Task: estimate the r2SCAN result for a (100)-oriented VCsN₂ surface [Immm].
Answer: surface energy 0.3 J/m2

Task: estimate the PBEsol result for Zr₁₂CrAlN₁₆ [P4/mmm].
Answer: shear modulus 166 GPa and Young's modulus 408 GPa

Q: What does r2SCAN give for Ir₆RuV [P4₃32]?
A: The ratio of the second-greatest to the greatest of the three principal plasma energies is 1, the share of sunlight that a flat surface absorbs is 24 %, the transmittance of daylight through a film 10 nm thick is 9 %, the plasmonic quality −ε1/ε2 at 633 nm is 0.42, the reflectance at 633 nm is 72 % and the contrast of the reflectance between polarisations at 633 nm is 0 points.

Task: estimate the HSE06 result for WB2S4 [P63/mmc].
Answer: theoretical band gap 2.2 eV

Task: estimate the PBEsol result for a (101̄1)-oriented Be₃Co₃SiB₂ surface [P6̄2m] (non-spin-polarized).
Answer: surface energy 1.9 J/m2

Task: estimate the r2SCANh result for KHI2 [Pmmn].
Answer: electronic permittivity 2.78, lowest optical vibration at Γ 4 cm⁻¹ and highest vibration at Γ, with the longitudinal shift 1778 cm⁻¹

Q: What does r2SCAN give for Rh₂BaGe₂ [I4/mmm]?
A: The bulk modulus is 71 GPa.

Q: What does HSE06 give for Li₂Si₂O₅ [Pbcn]?
A: The theoretical band gap is 7.3 eV.

Q: What does r2SCAN+rVV10 give for Sc₂SiSe [I4₁/amd]?
A: The volume is 20 Å³/atom.

Task: estimate the PBEsol, from the optical spectrum result for In₂Au₃Tb [P6₃/mmc] (wavelength: 633, thickness: 10).
Answer: plasma energy of the free electrons 4.42 eV

Task: estimate the HSE06 result for BiTlSe₂ [P6₃/mmc].
Answer: theoretical band gap 0.7 eV

Task: estimate the r2SCAN result for wurtsalt ZnZrN2 [P3m1].
Answer: volume 12 Å³/atom